Simulation summary

1. monoclinic Sr2Bi2O7 [C2/m]: DFT-HSE06 formation energy from the elements -1.6 eV/atom
2. tetragonal La3ZnN [P4/mmm]: DFT-PBEsol volume per atom 23 A^3/atom
3. tetragonal CrFe5Al2 [I4/mmm], -1.2% uniaxial strain along [001]: MS1 magnetization M 0.5 μ_B/atom
4. BaPdCuGa [R3m]: DFT-HSE06 formation energy from the elements -0.5 eV/atom
5. tetragonal ordered Ta3W0.5Mo0.5 [I4/mmm], +1% biaxial strain in the (110) plane: PET-OMAD-S (machine-learned potential) energy relative to the unstrained structure 2.211 meV/atom, direction-averaged in-plane stress σip (positive for tension) 2.130 GPa
6. cubic Ti3Te [Pm-3n], +1% uniaxial strain along [001]: DFT-PBEsol volume per atom 17 A^3/atom
7. tetragonal In3AlAs2Sb2 [P-4m2], +1.2% uniaxial strain along [100]: DFT-PBEsol volume per atom 30 A^3/atom
8. tetragonal Na2SrCdSb2 [P-4m2]: DFT-r2SCAN effective mass of electrons 0.10 mₑ
9. orthorhombic TaTiMo5Pd [Immm]: PET-OMat-S (machine-learned potential) volume per atom 16 A^3/atom
10. monoclinic Li2SnGeS4 [Cm], -0.5% biaxial strain in the (100) plane: DFT (LDA) calculated band gap 1.8 eV
11. monoclinic V2Pt2S6TeSe [Cm]: DFT-r2SCAN calculated band gap 0.0 eV
12. orthorhombic In2Al2SbAs3 [Cmmm]: DFT-PBEsol DOS within ~0.2 eV of EF 0.473 states/eV per atom
13. tetragonal ZnHg4Se2Te3 [I-4m2]: SevenNet-l3i5 (machine-learned potential) formation energy from the elements -0.2 eV/atom
14. rhombohedral Lu3Fe2Co6Ni [R-3m]: PET-OMat-S (machine-learned potential) K0 121 GPa
15. tetragonal Cs2ScI5 [P4/mmm], +0.75% uniaxial strain along [001]: DFT-HSE06 ⟨ε⊥⟩ -0.141 %
16. trigonal Pb3SSe2 [P-3m1], +0.75% biaxial strain in the (0001) plane: PET-MAD-S 1.6 (machine-learned potential) volume per atom 29 A^3/atom
17. tetragonal W2RuPt [P4/mmm]: DFT-PBEsol calculated band gap 0.0 eV
18. tetragonal YLuSb [P4/nmm], on the lattice of YScSb: r2SCAN+rVV10 calculated band gap 0.0 eV
19. rhombohedral Mg2Zn2STe3 [R3m]: DFT-PBEsol K0 45 GPa
20. Nb4V4Ru4Al3Ga [P-43m]: optB88-vdW DOS within ~0.4 eV of EF 0.522 states/eV per atom, DOS spin polarization near EF 3.48 %, maximum site-projected spin moment 2.102 μB
21. Ag4Ru5 [I4/mmm]: PET-OMat-S (machine-learned potential) volume per atom 15 A^3/atom
22. orthorhombic IrCuAl2 [Cmme]: HSE12s+SOC DOS within ~0.2 eV of EF 0.052 states/eV per atom
23. orthorhombic TaCoAg [Cmcm], +0.8% uniaxial strain along [010]: EAM (force field) energy relative to the unstrained structure 0.307 meV/atom, axial stress under uniaxial loading (tensile positive) 0.789 GPa
24. TiNbMoAl2 [P-1], -1% uniaxial strain along [001]: DFT-r2SCAN volume per atom 16 A^3/atom